Calculated properties

Crystal  Symmetry  Functional  Volume [Å3/atom]
Cu2InBS4  I-4  HSE06 hybrid DFT  17.7